[r2SCAN+D3(BJ)] LuBiO2I2 (P4mm) (remark: without LO-TO splitting): highest-frequency Γ mode without LO–TO splitting = 483 1/cm
[SevenNet-l3i5 (machine-learned potential)] Sc3Ir2In3 (P-62m): C44 = 27.32 GPa, ν (Hill average) = 0.374, polycrystalline longitudinal sound velocity = 3.806 km s⁻¹, vt (polycrystal) = 1.706 km s⁻¹, Debye temperature (elastic) = 210.4 K
[r2SCAN+D3(BJ)] NaHClBr (Cm, No. 8), biaxially strained by -0.75% in the (100) plane: lowest optical phonon frequency at Γ (imaginary shown as negative) = 75.33 1/cm, average electronic part of the relative permittivity = 2.495, isotropically averaged refractive index n(λ → ∞) = 1.580
[DD-PBE0] rock-salt BaO (Fm-3m), +3% shear strain between [001] and [110] (remark: doubtful: differences from other cells or methods may come from unequal k-meshes, smearings or other settings): calculated energy gap = 3.93 eV [lab value: unstrained BaO (rocksalt, Fm-3m): band gap = 4.0 eV]
[rVV10] HfSn2S4Se2 (P-3m1, No. 164): bulk modulus = 36 GPa
[r2SCAN] ScAlN2 (Pmmn), -1.5% uniaxial strain along [100]: longest N bond length in the first coordination shell = 2.230 Å, average Poisson strain = 0.281 %
[rev-vdW-DF2] Ca2BiSb2 (Immm, No. 71), (100) biaxial strain, ε∥ = +2.4%, ε⊥ = 0: lowest optical phonon frequency at Γ (imaginary shown as negative) = 46.23 1/cm
[evGW0@r2SCAN] AgCuAl2Te4 (I-4, No. 82), biaxially strained by +1% in the (100) plane: calculated direct band gap = 2.027 eV
[PBEsol] AuZn2AlTe4 (I-42m, No. 121): lowest optical phonon frequency at Γ (imaginary shown as negative) = 34.93 1/cm
[WC] HfV2C3 (P-3m1): D(E) averaged from about 0.2 eV below to about 0.2 eV above EF = 0.392 states/eV per atom
[HISS] Mn3Sn (Pm-3m, No. 221) (remark: not the ground state): calculated energy gap = 0.00 eV [lab value: Mn3Sn (P63/mmc): band gap = 0 eV (a metal, no gap)]
[PET-OMat-S+D3(BJ) (machine-learned potential)] GaSbSe4 (P-42c): lowest optical phonon frequency at Γ (imaginary shown as negative) = 38.06 1/cm